Calculated properties

HSE06 hybrid DFT gives Si on Ga's site next to a vacancy of Ga in zinc-blende GaP (F-43m) (charge +1, spin 3/2, about Cs symmetry) (remark: the ground state is unsure) a net spin on all the Ga atoms of 0.21 electrons, a net spin on all the P atoms of 2.77 electrons and a net spin on all the Si atoms of 0.02 electrons.
B3LYP-D4/C-PCM with no outer waters predicts that aqueous [Co(C2H3N3)2(H2O)4]³⁺ (octahedral, singlet, ligand bound by 2 ring N, protonated at ring N ×2; ligand, in any protonation state: 1,2,4-triazole) has a bond length from Co to the ligand's ring N of 1.901 Å, a shortest bond length from Co to water of 1.918 Å and a longest bond length from Co to water of 1.949 Å.
HSE06 hybrid DFT gives Tc replacing Zn in wurtzite ZnO (charge +1, spin 2, about Cs symmetry, nucleus: O with 3 Zn at 1.95 to 1.98 Å and 1 Tc at 2.19 Å, 2.19 Å from the atom with the most spin) a net p spin on the atom (in its PAW sphere) of 0.095 electrons.
r2SCAN meta-GGA gives an O atom (bonded to 1 In and 2 Ga; 3.58 Å from the defect) at an O vacancy holding one H (charge -1; as H on metal; the missing O was bonded to 1 In and 2 Ga; nearest metals Ga at 1.7 Å, Ga at 1.8 Å, In at 2.4 Å, Zn at 2.8 Å and Zn at 3.2 Å) in non-crystalline InGaZnO₄ (remark: not checked against measurements; a learned potential made the glass; metals trap two of the electrons, and in HSE06 such forms are almost never as stable as charge +1; without the cell's charged background, about 0.2 eV higher per unit of positive charge; with the core hole its sign may differ) an initial-state O 1s binding-energy shift (relative to its element's mean in the defect-free film) of 0.37 eV and an initial-state O 1s binding-energy shift (relative to the same atom without the defect) of -0.06 eV.